Calculated properties

transition-state theory on HSE06-D3(BJ)//r2SCAN+rVV10 gives the reaction MoF6 → MoF5* + F* on adsorbate-free amorphous HfO2 (1.19 nm² cell, gas at 10 Pa) (remark: r2SCAN+rVV10 missed its lab check on sticking probabilities; a higher saddle may lie on the way; a lower, reacted state exists; an upper limit; includes a rearrangement of the surface; no saddle was found; one patch of a glass that a learned potential made) a log10 of the net rate per site in s⁻¹, ignoring competing reactions (150 °C) of 4.2, a log10 of the net rate per site in s⁻¹, ignoring competing reactions (250 °C) of 4.2, a log10 of the net rate per site in s⁻¹, ignoring competing reactions (350 °C) of 4.2 and a log10 of the net rate per site in s⁻¹, ignoring competing reactions (450 °C) of 4.1. transition-state theory on rev-vdW-DF2//r2SCAN+rVV10 gives the reaction [C4H9S]* + Ta(NMe2)5 → NMe2* + [C4H9S]Ta(NMe2)4 (Ta(NMe2)5 = pentakis(dimethylamido)tantalum) at a full inhibitor layer of butanethiol (bound by BuSH → C4H9S* + ½ H2; 6.1 per nm²) on bare W(110) slab (1.48 nm² cell, gas at 10 Pa) (remark: not checked against measurements; a surface atom is drawn up, over an unknown barrier; an inhibitor lifts off the surface, over an unknown barrier; from a constrained structure, not a true saddle; the final products' energy is unknown; with estimated vibrations) a log10 of the net rate per site in s⁻¹, ignoring competing reactions (150 °C) of -124.0, a log10 of the net rate per site in s⁻¹, ignoring competing reactions (250 °C) of -101.5 and a log10 of the net rate per site in s⁻¹, ignoring competing reactions (350 °C) of -86.2. transition-state theory on r2SCAN+rVV10 gives the reaction O-H* + Ir(MeCp)(chd) → O-Ir(MeCp)(chd·H)* (Ir(MeCp)(chd) = (1,3-cyclohexadiene)(methylcyclopentadienyl)iridium) on amorphous SiO2 with 4.1 OH per nm² (1.45 nm² cell, gas at 10 Pa) (remark: this method missed its lab check on sticking probabilities; one patch of a glass that a learned potential made; the product can fall back, so it assumes a further step that takes 1 s; the saddle may be that of another motion; the slab has a lower form; with estimated vibrations) a log10 of the net rate per site in s⁻¹, ignoring competing reactions (150 °C) of -4.0, a log10 of the net rate per site in s⁻¹, ignoring competing reactions (250 °C) of -6.2, a log10 of the net rate per site in s⁻¹, ignoring competing reactions (350 °C) of -7.7 and a log10 of the net rate per site in s⁻¹, ignoring competing reactions (450 °C) of -8.7. transition-state theory on rev-vdW-DF2//r2SCAN+rVV10 gives the reaction SiH(NMe2)3 → Si(NMe2)3* + H* (SiH(NMe2)3 = tris(dimethylamino)silane) at a full inhibitor layer of butanethiol (bound by BuSH → C4H9S* + ½ H2; 5.7 per nm²), less one molecule per cell, on bare Ru(0001) (1.57 nm² cell, gas at 10 Pa) (remark: not checked against measurements; a higher saddle may lie on the way; assumes that the H is carried off; with estimated vibrations) a log10 of the net rate per site in s⁻¹, ignoring competing reactions (150 °C) of -35.4, a log10 of the net rate per site in s⁻¹, ignoring competing reactions (250 °C) of -29.4 and a log10 of the net rate per site in s⁻¹, ignoring competing reactions (350 °C) of -25.3. transition-state theory on optB88-vdW//r2SCAN+rVV10 predicts that the reaction C8H18O3P* + H2 → OctPO3H2 + H* at a full inhibitor layer of octylphosphonic acid (bound by OctPO3H2 → PC8H18O3* + ½ H2; 5.4 per nm²) on bare Cu(111) slab (1.48 nm² cell, gas at 10 Pa) (remark: r2SCAN+rVV10 missed its lab check on layers' densities and losses; a higher saddle may lie on the way; other bonds change too) has a log10 of the net rate per site in s⁻¹, ignoring competing reactions (150 °C) of -10.6, a log10 of the net rate per site in s⁻¹, ignoring competing reactions (250 °C) of -7.5, a log10 of the net rate per site in s⁻¹, ignoring competing reactions (350 °C) of -5.9 and a log10 of the net rate per site in s⁻¹, ignoring competing reactions (450 °C) of -4.7.